Computed values

dissociation of adsorbed MoOI₄ into MoOI₃* and I* on Si-terminated t-MoSi₂(112) (tetragonal); harmonic transition-state theory on r2SCAN+rVV10//rev-vdW-DF2 (remark: the same calculation in rev-vdW-DF2 missed its lab check on barriers); log10 of the reverse rate constant in s⁻¹ at 300 °C, per site at unit coverages: -0.8; log10 of the reaction probability per gas-surface collision at 300 °C: 0.0
TiF* dissociation to Ti* + F* at the Si/Ti-terminated Ti₅Si₃(0001) surface; harmonic transition-state theory on optB88-vdW//rev-vdW-DF2 (remark: the same calculation in rev-vdW-DF2 missed its lab check on barriers; the program warned about an electronic state); log10 of the reverse rate constant in s⁻¹ at 300 °C, per site at unit coverages: 4.2
dissociation of adsorbed CoH(PF₃)₂ into adsorbed Co(PF₃)₂ and H on the Co/Si-terminated CoSi(100) surface; harmonic transition-state theory on optB88-vdW//rev-vdW-DF2 (remark: the same calculation in rev-vdW-DF2 missed its lab check on barriers; a bond is so stretched that an adsorbate may be little more than its pieces); log10 of the reverse rate constant in s⁻¹ at 300 °C, per site at unit coverages: 11.2
CH₃C(CH)NC* fragmentation step giving CH₃CCH* + CN* on a NiSi(111) slab with an Ni/Si mixed termination; harmonic transition-state theory on optB88-vdW//rev-vdW-DF2 (remark: the same calculation in rev-vdW-DF2 missed its lab check on barriers); log10 of the reverse rate constant in s⁻¹ at 300 °C, per site at unit coverages: 1.4
the reaction Al(CH3)3Cl* + ScCl2* → Al(CH3)2Cl* + Sc(CH3)Cl2* on Al/Sc-terminated Al3Sc(111); harmonic transition-state theory on rev-vdW-DF2 (remark: this method missed its lab check on barriers; the saddle is only one stage's, and another may be higher; DFT didn't follow the whole path); log10 of the reverse rate constant in s⁻¹ at 300 °C, per site at unit coverages: 5.7
reaction Ru(C2H5)Cp(CO)2* + O* → Ru(cyclo[CCHCHCHCH])(C2H5)(CO)2* + OH* on Ru(10-11); harmonic transition-state theory on r2SCAN+rVV10//rev-vdW-DF2 (remark: the same calculation in rev-vdW-DF2 missed its lab check on barriers; a ligand is bound by another atom than usual; a pose with a barely broken bond is lower); log10 of the reverse rate constant in s⁻¹ at 300 °C, per site at unit coverages: -2.8
reaction Co(tmeda)Cl2* → Co(CH3N(CH3)CH2CHN(CH3)CH3)Cl2* + H* on Si-terminated CoSi2(111), tmeda: tetramethylethylenediamine; harmonic transition-state theory on rev-vdW-DF2 (remark: this method missed its lab check on barriers; a bond is so stretched that an adsorbate may be little more than its pieces; the path may rise further; the barrier may be too low, as DFT didn't follow the whole path; only an estimate, as no saddle converged); log10 of the reverse rate constant in s⁻¹ at 300 °C, per site at unit coverages: -5.9
surface reaction TiI₄* + H* → TiI₃* + HI* on the Al-terminated Al₃Ti(110) surface; harmonic transition-state theory on r2SCAN+rVV10//rev-vdW-DF2 (remark: the same calculation in rev-vdW-DF2 missed its lab check on barriers; probably too high; only an estimate, as no saddle converged); log10 of the reverse rate constant in s⁻¹ at 300 °C, per site at unit coverages: 11.1
the reaction Al(C2H5)2(hfac)* → Al(C2H5)2* + hfac* on Al-terminated θ-CuAl2(001), hfac: hexafluoroacetylacetonate; harmonic transition-state theory on optB88-vdW//rev-vdW-DF2 (remark: the same calculation in rev-vdW-DF2 missed its lab check on barriers; the surface itself rearranges; the barrier may be too low, as DFT didn't follow the whole path; DFT didn't follow the whole path); log10 of the reverse rate constant in s⁻¹ at 300 °C, per site at unit coverages: 4.9
surface reaction SiH₂CH₃_ads → CH₃_ads + SiH₂_ads over Ir(111); harmonic transition-state theory on RPBE//rev-vdW-DF2 (remark: only an estimate, as no saddle converged; a reactant or product has no intact minimum); log10 of the reverse rate constant in s⁻¹ at 300 °C, per site at unit coverages: 6.7
elementary step SiH₂OH* + * → SiHOH* + H* on W(110); harmonic transition-state theory on r2SCAN+rVV10//rev-vdW-DF2 (remark: the same calculation in rev-vdW-DF2 missed its lab check on barriers); log10 of the reverse rate constant in s⁻¹ at 300 °C, per site at unit coverages: 8.4
hfac* + NH₃* → Hhfac* + NH₂* on Rh(111), Hhfac: hexafluoroacetylacetone (enol), hfac: hexafluoroacetylacetonate; harmonic transition-state theory on r2SCAN+rVV10//rev-vdW-DF2 (remark: the same calculation in rev-vdW-DF2 missed its lab check on barriers; the slab's lower magnetic state isn't used); log10 of the reverse rate constant in s⁻¹ at 300 °C, per site at unit coverages: 8.0
reaction SiH4* → SiH3* + H* on Ni-terminated δ-Ni2Si(100) (axes b < a < c) precovered with 1.9 (EtCp) per nm², surface cell area 1.57 nm²; harmonic transition-state theory on r2SCAN+rVV10//rev-vdW-DF2 (remark: the same calculation in rev-vdW-DF2 missed its lab check on clean surfaces' barriers); log10 of the reverse rate constant in s⁻¹ at 300 °C, per site at unit coverages: 13.1; log10(reaction probability per collision from the gas) at 300 °C, site blocking by the layer ignored: 0.0
step MoF₆* + B* → MoF₅* + BF* on Mo(110) with a preadsorbed B coverage of 23.2 nm⁻², surface cell area 1.12 nm²; harmonic transition-state theory on rev-vdW-DF2 (remark: this method missed its lab check on clean surfaces' barriers; a ligand has nearly left the adsorbed molecule; only an estimate, as no saddle converged); log10 of the reverse rate constant in s⁻¹ at 300 °C, per site at unit coverages: -3.3
dissociation of adsorbed TiI₄ into adsorbed TiI₃ and I on the N/Ti-terminated TiN(100) surface; harmonic transition-state theory on r2SCAN+rVV10//rev-vdW-DF2 (remark: the same calculation in rev-vdW-DF2 missed its lab check on barriers; DFT didn't follow the whole path); log10 of the reverse rate constant in s⁻¹ at 300 °C, per site at unit coverages: -0.5; log10 of the reaction probability per gas-surface collision at 300 °C: 0.0
the reaction Al(iPr-amd)I2* → AlI2* + iPr-amd* on Al/Co-terminated CoAl(110), iPr-amd: N,N'-diisopropylacetamidinate; harmonic transition-state theory on RPBE//rev-vdW-DF2 (remark: a bond is so stretched that an adsorbate may be little more than its pieces; only an estimate, as no saddle converged; further bonds break past the saddle); log10 of the reverse rate constant in s⁻¹ at 300 °C, per site at unit coverages: -7.7